Computed values

In6P5Sb [Cm, monoclinic], uniaxial strain ∥ [100]: -0.5%
functional: GFN1-xTB (tight binding)
volume: 27.6 Å³/atom